First-principles data

* amorphous InGaZnO4 (cooled at 270 K/ps), Zn atom (bonded to 5 O; 2.84 Å from the defect) at interstitial H (charge -1; as H on metal; nearest metals Ga at 1.6 Å, Zn at 2.5 Å, Zn at 2.8 Å, Ga at 3.1 Å and Ga at 3.2 Å): r²SCAN (remark: such values missed their lab check; a learned potential made the glass; usually not the lowest form at this charge) C_Q(⁶⁷Zn) -24.1 MHz, asymmetry η$_{Q}$ of the quadrupole coupling tensor 0.82